Calculations on an O atom (neighbours Zn at 1.92 Å (which has 4 O), In at 2.00 Å (4 O), In at 2.08 Å (5 O); 2.39 Å from the defect) at an O vacancy (charge +2; the missing O was bonded to 3 In; nearest metals In at 2.4 Å, In at 2.6 Å, In at 2.9 Å, Zn at 3.1 Å and In at 4.0 Å) in a-InGaZnO4 (low density, 4.75 g/cc) (1 eV smearing, energy calibration from the experimental ZnO peak position) with r2SCAN with half a core hole (remark: not checked against measurements; a learned potential made the glass) yield a maximum cross-section σ_max of the 1st of 2 O K-edge absorption peaks of 1.12 Mb and a σ_peak (O K-edge, 2nd of 2 peaks) of 0.53 Mb.